Simulation summary

Within r2SCAN+rVV10, In7GaAs8 (space group F-43m) is found to have a K_0 of 61 GPa.
Within r2SCAN meta-GGA, Sr2Ag2NiO2Se2 (space group I4/mmm) is found to have a crystal density of 6.52 g/cm3, an energy above the lowest-energy combination of other phases of 22 meV atom⁻¹ and a cohesion energy of 4.24 eV/atom.
Within r2SCANh, DyAgSe2 (space group P212121) (remark: 4f levels left out) is found to have a computed smallest direct band-gap energy E_g,dir of 2.11 eV and a computed energy gap including spin-orbit interaction of 2.09 eV.
Bi5Fe2O12 (space group C2/m) was studied in r2SCAN meta-GGA, where its average C_abs/V of a small sphere in water (λ = 400–700 nm) equals 11.8 μm² per μm³.
Within r2SCAN meta-GGA, a Hf2CuSi2(20-1) slab (space group C2/m) is found to have an electron work function of 4.47 eV.
Within r2SCAN+rVV10, K2NiF4-type CaNdAlO4 (space group I4mm) is found to have a crystal density of 5.61 g/cm3 and an energy above the lowest-energy combination of other phases of 16 meV atom⁻¹. When CaNdAlO4 (K2NiF4 type, I4/mmm) is measured, the density is 5.52 g/cm³.
K2CdSiO4 (space group Pca21) was studied in r2SCAN meta-GGA, where its high-frequency dielectric constant ε_∞ equals 2.81, its lowest zone-center optical phonon frequency equals 21 cm^-1, its ω_max(Γ) with LO–TO splitting equals 962 cm^-1 and its average polar-mode frequency ⟨ω⟩ equals 26 cm^-1.
Within r2SCAN meta-GGA, Ba3Nb2O7 (space group I4/mmm) is found to have a ΔH_f of -3.07 eV/atom.